DFT results

PbBi2Po4 (R-3m) by HSE06 (remark: doubtful: the gap is so narrow that the bands may be inverted) => mean electron effective mass 0.06 m_e
Mg2Cd2AsSe2I (P1) by r2SCAN => mean electron effective mass 0.17 m_e